Within DFT-HSE06, an arsenic-on-boron antisite next to a beryllium dopant on a boron site in cubic boron arsenide (F-43m, #216) (most stable geometry for each charge state) (remark: not checked against measurements) is found to have a P_min (q = +1, EF at VBM), lowest principal value of the elastic dipole tensor Pij (P > 0 for expansion) of 18.7 eV, a second-largest principal value of the elastic dipole tensor Pij at q = +1 with the Fermi level at the valence band edge (positive sign for expansion) of 20.3 eV and a P_max(q = +1, EF = E_VBM), largest eigenvalue of the elastic dipole tensor (positive = expansion) of 20.5 eV.

An yttrium dopant on an aluminum site next to interstitial oxygen in corundum (alumina) (most stable geometry for each charge state) was studied in DD-r2SCAN (remark: not checked against measurements), where its minimum principal component of the elastic dipole tensor for q = 0 (positive = expansive) equals 27.7 eV, its intermediate principal elastic dipole component, charge 0 (sign convention: positive = expansive) equals 34.0 eV and its largest principal value of the elastic dipole tensor in charge state 0 (positive for lattice expansion) equals 56.7 eV.

Within DD-r2SCAN, a gallium dopant on an aluminum site next to a sulfur dopant on a nitrogen site in wurtzite aluminum nitride (P63mc, #186) (most stable geometry for each charge state) (remark: not checked against measurements) is found to have a P_min (q = +1, EF at VBM), lowest principal value of the elastic dipole tensor Pij (P > 0 for expansion) of 15.1 eV, a second-largest principal value of the elastic dipole tensor Pij at q = +1 with the Fermi level at the valence band edge (positive sign for expansion) of 15.8 eV and a P_max(q = +1, EF = E_VBM), largest eigenvalue of the elastic dipole tensor (positive = expansion) of 24.4 eV.

Within DFT-HSE06, gold at a substitutional site next to interstitial sodium in diamond cubic silicon (most stable geometry for each charge state) (remark: the spin is unsure) is found to have a minimum principal component of the elastic dipole tensor for q = 0 (positive = expansive) of 0.4 eV, an intermediate principal elastic dipole component, charge 0 (sign convention: positive = expansive) of 13.8 eV and a largest principal value of the elastic dipole tensor in charge state 0 (positive for lattice expansion) of 15.0 eV.

An oxygen vacancy next to interstitial hydrogen in cuprite cuprous oxide (most stable geometry for each charge state) was studied in DFT-r2SCAN (remark: not checked against measurements), where its P_min (q = -1, EF at VBM), lowest principal value of the elastic dipole tensor Pij (P > 0 for expansion) equals -15.5 eV, its second-largest principal value of the elastic dipole tensor Pij at q = -1 with the Fermi level at the valence band edge (positive sign for expansion) equals -13.9 eV and its P_max(q = -1, EF = E_VBM), largest eigenvalue of the elastic dipole tensor (positive = expansion) equals -13.1 eV.

A barium dopant on a hafnium site next to interstitial hydrogen in monoclinic hafnium oxide (most stable geometry for each charge state) was studied in DFT-r2SCAN (remark: not checked against measurements), where its P_min (q = -3, EF at VBM), lowest principal value of the elastic dipole tensor Pij (P > 0 for expansion) equals 24.8 eV, its second-largest principal value of the elastic dipole tensor Pij at q = -3 with the Fermi level at the valence band edge (positive sign for expansion) equals 26.9 eV and its P_max(q = -3, EF = E_VBM), largest eigenvalue of the elastic dipole tensor (positive = expansion) equals 38.6 eV.

Within DD-r2SCAN, As on Ga's site next to C on As's site in zinc-blende GaAs (F-43m) (in its lowest form at each charge) is found to have a minimum principal component of the elastic dipole tensor for q = 0 (positive = expansive) of -9.5 eV, an intermediate principal elastic dipole component, charge 0 (sign convention: positive = expansive) of -9.5 eV and a largest principal value of the elastic dipole tensor in charge state 0 (positive for lattice expansion) of -9.2 eV.

Within DD-r2SCAN, Mg on Zr's site next to Sc on Zr's site in monoclinic ZrO2 (P21/c) (in its lowest form at each charge) (remark: not checked against measurements) is found to have a P_min (q = -1, EF at VBM), lowest principal value of the elastic dipole tensor Pij (P > 0 for expansion) of -8.3 eV, a second-largest principal value of the elastic dipole tensor Pij at q = -1 with the Fermi level at the valence band edge (positive sign for expansion) of -2.2 eV and a P_max(q = -1, EF = E_VBM), largest eigenvalue of the elastic dipole tensor (positive = expansion) of 5.6 eV.

Within DFT-HSE06, interstitial Pt in MgO (Fm-3m) (in the lowest form on its migration path) (remark: not checked against measurements) is found to have a minimum principal component of the elastic dipole tensor for q = 0 (positive = expansive) of 29.5 eV, an intermediate principal elastic dipole component, charge 0 (sign convention: positive = expansive) of 36.0 eV and a largest principal value of the elastic dipole tensor in charge state 0 (positive for lattice expansion) of 47.6 eV.

A scandium dopant on a hafnium site in hafnon (hafnium silicate) (most stable geometry for each charge state) was studied in DD-r2SCAN (remark: not checked against measurements), where its P_min (q = -1, EF at VBM), lowest principal value of the elastic dipole tensor Pij (P > 0 for expansion) equals 1.6 eV, its second-largest principal value of the elastic dipole tensor Pij at q = -1 with the Fermi level at the valence band edge (positive sign for expansion) equals 1.6 eV and its P_max(q = -1, EF = E_VBM), largest eigenvalue of the elastic dipole tensor (positive = expansion) equals 3.3 eV.

A fluorine dopant on an oxygen site next to a lanthanum dopant on a zirconium site in HfZrO4 (HZO) (Pc, #7) (ordered alloy, lowest-energy configuration for each charge state) was studied in DFT-r2SCAN (remark: not checked against measurements), where its minimum principal component of the elastic dipole tensor for q = 0 (positive = expansive) equals 14.4 eV, its intermediate principal elastic dipole component, charge 0 (sign convention: positive = expansive) equals 15.6 eV and its largest principal value of the elastic dipole tensor in charge state 0 (positive for lattice expansion) equals 23.1 eV.

Mn on Ga's site next to a vacancy of N in wurtzite GaN (P63mc) (in its lowest form at each charge) was studied in DFT-HSE06 (remark: not checked against measurements), where its P_min (q = +1, EF at VBM), lowest principal value of the elastic dipole tensor Pij (P > 0 for expansion) equals -8.0 eV, its second-largest principal value of the elastic dipole tensor Pij at q = +1 with the Fermi level at the valence band edge (positive sign for expansion) equals 2.5 eV and its P_max(q = +1, EF = E_VBM), largest eigenvalue of the elastic dipole tensor (positive = expansion) equals 3.0 eV.